TiSi/Ge(111)
functional: r²SCAN
interface energy per unit area: 0.714 J m-2